DFT results

Ga12ZnK4Sb4P6 (I-43m) by r²SCAN → magnetic moment 0.00 μB per atom
WC-type TaAs, (11-20) surface plane by r²SCAN → surface energy 2.10 J/m²
K2N4O3 (P-42_1m) by r²SCAN+rVV10 → volume per atom 14.8 Å^3/atom
BiCu3La3Sb3 (R3m) by r²SCAN → volume per atom 26.5 Å^3/atom
Tl2NiTiO6 (P21/c) by r²SCANh → volume per atom 11.2 Å^3/atom
HgMgBaSb2 (Pnma), temperature: 300, mass of: Hg, mass: 112.4 by Boltzmann equation in r²SCAN+rVV10, with Hg's mass set to 112.4 → average lattice thermal conductivity at 300 K (BTE, r2SCAN) with the atomic mass of one element changed 0.52 W/m-K, r2SCAN Boltzmann-transport lattice thermal conductivity κl along the best-conducting direction at 300 K after mass substitution on one element 0.73 W/m-K, lattice thermal conductivity along the least conductive direction at 300 K (BTE, r2SCAN, one element's atomic mass modified) 0.34 W/m-K, ratio of κph along the most conductive direction to that along the least conductive at 300 K with one element assigned a different mass (Boltzmann transport, r²SCAN meta-GGA) 2.14, isotopically pure average lattice thermal conductivity at 300 K (r2SCAN, BTE, one element's mass changed) 0.52 W/m-K, mean fractional linewidth ⟨Γ/ω⟩ at T = 300 K from the phonon BTE (r2SCAN, one element assigned a different mass) 5.44 %
Mg3As2 (Fdd2), carriers: both by HSE06 → minimum vertical separation between the two highest valence bands near the VBM (HSE06) 0.07 eV, HSE06 DOS effective mass m*d (electron or hole, whichever is larger) 0.55 m0
Bi3La4Sr2O4Te (P4/mmm) by r²SCAN → bulk modulus 53 GPa